compound	space group	system	functional	remark	Fermi-level DOS per atom [states/(eV atom)]
AlNb3	Pm-3n	freestanding 0.98-nm-thick (100)-oriented thin film, 7-layer slab, Al/Nb-terminated on both sides	r2SCAN meta-GGA	magnetic here, unlike the bulk, perhaps spuriously; functionals differ widely on its moments	1.08